DFT results

compound & symmetry & method & magnetic moment [μB/atom] \\
\hline
Ag3Li2NpS6 & C2/m & r²SCAN & 0.0 \\
Mn3Te4 & C2/m & r²SCAN & 1.9 \\
Fe2ScOsO8 & Cmmm & r2SCAN+U & 0.0 \\
Ce3PuRb3S8 & R-3m & r2SCAN+rVV10 & 0.5 \\